First-principles data

With r2SCAN+rVV10 shifted to the HSE06 gap, we obtain for Nb<sub>6</sub>SI<sub>9</sub> [P-1] a n<sub>∞</sub> of 3.15, an electronic dielectric constant of 9.94, a refractive index at a wavelength of 589 nm of 2.59, a Δn (long-wavelength limit) of 0.823, a Δn(589 nm) of 0.454 and a direct absorption onset at α = 1 μm⁻¹ of 1.08 eV.
Calculations on HfTiZnN [Cmcm] with DFT-r2SCAN yield an E<sub>f</sub> of -1.2 eV/atom.
With DFT-r2SCAN, we obtain for Pd<sub>2</sub>ZnAl<sub>6</sub> [C2/m] an E<sub>f</sub> of -0.4 eV/atom.
Calculations on Ba3Tc2O7 [I4/mmm] with r2SCAN shifted to the HSE06 gap yield a direct absorption onset at α = 1 μm⁻¹ of 3.21 eV, a calculated absorption threshold measured from the band-gap energy of 0.34 eV, a direct absorption onset at α = 10 μm⁻¹ of 3.31 eV, an optical absorption coefficient for vertical transitions at a wavelength of 589 nm of 0.00 per μm and a limiting efficiency of a 0.5-micrometre-thick solar cell based on the direct absorption spectrum of 2.6 %.
Calculations on HoErCF2 [P3m1] with DFT-r2SCAN yield an ab-plane effective electron mass of 0.46 m0 and an electron effective mass along c of 0.86 m0.
Calculations on Y<sub>2</sub>CuAu<sub>4</sub>Al<sub>3</sub> [P-4m2] with DFT-r2SCAN yield an Au–Al nearest-neighbor distance of 2.44 angstrom, a Cu–Au nearest-neighbor distance of 2.56 angstrom and an Y–Au nearest-neighbor distance of 3.24 angstrom.
With DFT-r2SCAN, we obtain for Ti<sub>2</sub>Ni<sub>12</sub>P<sub>7</sub> [P-6] a Drude plasma energy ħΩ_p of 1.31 eV, a Fermi-surface rms average of v<sub>F</sub> of 1.36 ×10⁵ m/s, a product of resistivity and mean free path of 43.6 ×10⁻¹⁶ Ω m², a minimum unscreened plasma frequency of 1.12 eV, a plasma frequency along the direction where it is highest of 1.62 eV and a product of resistivity and electron mean free path along the most favourable axis of 28.2 ×10⁻¹⁶ Ω m².
Calculations on InWO2 [C2/m] with r2SCAN+U yield a C<sub>44</sub> of 32.6 GPa, a C<sub>55</sub> of 34.6 GPa, a C<sub>66</sub> of 4.3 GPa, a C<sub>15</sub> of 12.9 GPa, a C<sub>25</sub> of -5.9 GPa and a C<sub>35</sub> of 3.5 GPa.
Calculations on PdBe<sub>4</sub>Al [F-43m] with DFT-r2SCAN yield an unscreened Drude plasma frequency ħω_p of 5.50 eV, a lowest-energy plasmon of 19.57 eV, an interband transition threshold of 0.98 eV, a solar absorptance of an opaque sample of 53 %, a daylight transmittance of a 10 nm film of 32 % and an average imaginary part of the interband relative permittivity (800–2500 nm) of 3.1.
With r2SCAN+U, we obtain for LiFeF<sub>4</sub> [C2/c] an E<sub>hull</sub> of 15 meV per atom and a calculated density of 2.85 g/cm^3.
With DFT-HSE06, we obtain for CuOsF6 [P-31c] a calculated lowest direct bandgap of 0.50 eV.
With DFT-r2SCAN, we obtain for ordered Mg<sub>3</sub>In<sub>1.5</sub>Al<sub>0.5</sub> [P-3m1] a number of 5s electrons per indium atom in filled states of 1.5, an occupied In 5s band center relative to the Fermi level of -5.13 eV, a number of 5p electrons per indium atom in filled states of 2.6, an occupied In 5p band center relative to the Fermi level of -3.15 eV, a number of 3p electrons per aluminum atom in filled states of 2.6 and an occupied Al 3p band center relative to the Fermi level of -2.98 eV.